Calculated properties

| Crystal | Space group | Case | Method | Remark | ⁶⁹Ga isotropic hyperfine coupling [MHz] | Axial hyperfine coupling constant b of ⁶⁹Ga (with A∥ = a + 2b) [MHz] |
|---|---|---|---|---|---|---|
| wurtzite GaN | P63mc | Sc-vacancy pair (Sc_{Ga}–V_{N}), charge +2, spin 1/2, about Cs symmetry, nucleus: Ga with 4 N at 1.93 to 2.04 Å, 5.13 Å from the atom with the most spin | r2SCAN on HSE06 geometries | rough, as it's sensitive to the k-mesh; the isotropic part lacks core polarization; in a test radical the isotropic part was over 25% off the all-electron value | 21.2 | 1.68 |